{"formula": "GeSiN2O", "sg": "Cm, no. 8", "case": "Bi_{Ge} center, dopant: Bi, 16.7%", "xc": "HSE06@PBE", "calculated widest gap near the Fermi level [eV]": 2.369, "calculated gap between filled and empty levels [eV]": 1.115, "net spin moment of the cell [μB]": 1, "largest spin moment on one atom [μB]": 0.193}
{"formula": "FeTaS4", "sg": "P-6m2", "case": "neutral Fe vacancy, 24-atom cell", "xc": "r2SCAN", "density of states within about 0.4 eV of the Fermi level [states/eV per atom]": 0.544, "spin polarisation near the Fermi level [%]": 10.74, "net spin moment of the cell [μB]": 6.967, "largest spin moment on one atom [μB]": 2.404}
{"formula": "CrPSe4", "sg": "C2/m, no. 12", "case": "sheet, 1-layer", "xc": "LDA", "largest spin moment on one atom [μB]": 3.181}
{"formula": "palladium (Pd)", "case": "(111) surface, t_film = 9.0 Å", "xc": "RPBE", "density of states within about 0.2 eV of the Fermi level [states/eV per atom]": 2.179}